First-principles data

DD-PBE0 on HSE06 geometries run on m-zirconium oxide, O self-interstitial (O_i), charge -1, spin 1/2, about C1 symmetry, nucleus: Zr with 8 O at 2.08 to 2.33 Å, 2.11 Å from the atom with the most spin (remark: this charge is never the stable one) finished: ⁹¹Zr quadrupole coupling constant CQ = 25.3 MHz, net unpaired spin inside the atomic Voronoi polyhedron = -0.017 electrons